Computed values

anatase TiO2 (space group I41/amd), Y on Ti's site, charge +1, spin 1, about D2d symmetry, nucleus: Ti with 6 O at 1.83 to 2.14 Å, 2.14 Å from the atom with the most spin, mean of 4 alike by PBEsol on HSE06 geometries (remark: a lower, rearranged state exists) → isotropic HFCC of titanium-47 1.12 MHz, axial component of the ⁴⁷Ti hyperfine tensor, (A∥ − a<sub>iso</sub>)/2 -0.06 MHz, quadrupole coupling constant eQV_zz/h for titanium-47 25.3 MHz, net unpaired spin inside the atomic Voronoi polyhedron -0.019 electrons